When NiTe2 [Pa-3] is calculated with r2SCAN meta-GGA, the calculated ε(lowest unoccupied) − ε(highest occupied) is 0.000 eV.
We ran DFT-LDA on Mn at the Cd position (next to 4 S) in HgCd2S2Se [P3m1] (substitution level 1/8) and found that its calculated ε(lowest unoccupied) − ε(highest occupied) is 0.000 eV.
We ran PBEsol+D3(BJ) on In substituting for Ga in CuAu-ordered Ga2SbAs [P-4m2] (1 in 16) and found that its calculated ε(lowest unoccupied) − ε(highest occupied) is 0.033 eV.
We ran GGA-PBEsol on the neutral Si vacancy (site 5 of 5) in ordered Ge0.375Si0.625 [R3m] (simulation box of 32 atoms) and found that its calculated ε(lowest unoccupied) − ε(highest occupied) is 0.000 eV.
When vanadium at the Zr position (site 2 of 4) in Zr4PtPd3Si4 [Pm] (substitution level 1/8) is calculated with HSEsol (remark: doubtful: the moment doesn't fit the electron count, so bands are partly filled on this k-mesh), the calculated ε(lowest unoccupied) − ε(highest occupied) is 0.000 eV, the total spin moment per cell is 0.750 Bohr magnetons and the max. atomic spin moment m_s is 1.830 Bohr magnetons.
When C at the N position (next to 3 Si) in ordered Ge1.5Si1.5N4 [R3] (substitution level 1/16) is calculated with HSE06@PBE, the calculated ε(lowest unoccupied) − ε(highest occupied) is 2.220 eV, the total spin moment per cell is 1 Bohr magnetons and the max. atomic spin moment m_s is 0.219 Bohr magnetons.
When a neutral Si vacancy (site 3 of 3) in ZrSi5C6 [R3] (24-atom cell) is calculated with GGA-PBE (remark: doubtful: the moment doesn't fit the electron count, so bands are partly filled on this k-mesh), the calculated ε(lowest unoccupied) − ε(highest occupied) is 0.000 eV.
When ordered Ga0.5Al0.5As0.5Sb0.5 [R3m] is calculated with DFT-LDA, the calculated ε(lowest unoccupied) − ε(highest occupied) is 0.141 eV.
When the neutral Ga vacancy (next to 4 P) in ordered GaP0.4As0.4Sb0.2 [Cm] (simulation box of 30 atoms) is calculated with GGA-PBEsol (remark: doubtful: the moment doesn't fit the electron count, so bands are partly filled on this k-mesh), the calculated ε(lowest unoccupied) − ε(highest occupied) is 0.000 eV.
We ran GGA-PBEsol on the neutral O vacancy (site 6 of 6) in K3NdP2O8 [P21/m] (simulation box of 28 atoms) (remark: doubtful) and found that its calculated ε(lowest unoccupied) − ε(highest occupied) is 0.342 eV.
When C at the N position (site 2 of 4) in GeSi2N4 [Cc] (substitution level 1/16) is calculated with HSE06@PBE, the calculated ε(lowest unoccupied) − ε(highest occupied) is 2.229 eV, the total spin moment per cell is 1 Bohr magnetons and the max. atomic spin moment m_s is 0.220 Bohr magnetons.
When Ga substituting for Cd (site 1 of 3) in Cd3HgSe4 [P3m1] (1 in 12) is calculated with PBE+D3, the calculated ε(lowest unoccupied) − ε(highest occupied) is 0.000 eV.
We ran HSE06@PBE on N at the O position (site 2 of 3) in SnSe2O6 [P21/c] (N doping level: 8.33%) and found that its calculated ε(lowest unoccupied) − ε(highest occupied) is 2.564 eV, its total spin moment per cell is 1 Bohr magnetons and its max. atomic spin moment m_s is 0.297 Bohr magnetons.
We ran GGA-PBEsol on a neutral native Te interstitial in ordered MoSSe0.5Te0.5 [P3m1] (simulation box of 24 atoms) (remark: doubtful: the cells may differ in a second way, such as a distortion that only some of them made, so their differences needn't come from the stated change) and found that its calculated ε(lowest unoccupied) − ε(highest occupied) is 0.000 eV.
We ran GFN1-xTB (tight binding) on As substituting for Si (site 2 of 2) in R8 Si [R-3] (3.12% As) and found that its calculated ε(lowest unoccupied) − ε(highest occupied) is 0.000 eV.
We ran DFT-LDA on Sn at the As position (next to 1 Ga and 3 In) in ordered In0.5Ga0.5As [P3m1] (substitution level 1/18) and found that its calculated ε(lowest unoccupied) − ε(highest occupied) is 0.000 eV.